We ran DFT (r2SCAN) on O at the Σ5 symmetric tilt grain boundary on the (310) plane with [001] tilt axis in fcc Cu (substituting for Cu 0.9 Å from the boundary plane, one solute atom per 0.81 nm²) (remark: this method missed its lab check; the solute relaxes over 1 Å off that site) and found that its ΔE<sub>seg</sub> from a bulk Cu interstitial site (negative = attractive) is -0.86 eV.